Simulation summary

At the r2SCAN+rVV10 level, YGaI (space group #164) shows a nearest neighbours (Ga–Ga) of 2.49 Å, a nearest neighbours (Y–Ga) of 2.93 Å and a nearest neighbours (Y–I) of 3.12 Å.
At the r2SCAN level, CaZn2F6 (space group #162) shows a nearest neighbours (Zn–F) of 2.03 Å and a nearest neighbours (Ca–F) of 2.28 Å.
At the r2SCAN level, wurtzite BeSe (space group P63mc) shows a nearest neighbours (Be–Se) of 2.23 Å.
According to r2SCAN+U, NiUO4 (space group Imma) has a nearest neighbours (U–O) of 1.96 Å and a nearest neighbours (Ni–O) of 1.99 Å.